We ran r²SCAN on Y2WMoSn2C (space group Cm) and found that its V/N is 20.4 A^3/atom.

We ran r²SCAN on Li2SnF6 (space group P321) (biaxially strained by -1% in the (10-10) plane) (remark: doubtful: the cell may not be fully relaxed) and found that its V/N is 11.1 A^3/atom.